Simulation summary

Calculations on tris(methylcyclopentadienyl)yttrium adsorbed on a full inhibitor layer of butanethiol (bound by BuSH + OH* → C4H9S* + H2O; 3.3 per nm²), less one molecule per cell, on amorphous HfO2 with 6.7 OH per nm² (1.19 nm² cell) with HSE06-D3(BJ)//r2SCAN+rVV10 (remark: not checked against measurements; one patch of a glass that a learned potential made) yield an energy of molecular adsorption, with negative values meaning bound of -1.43 eV.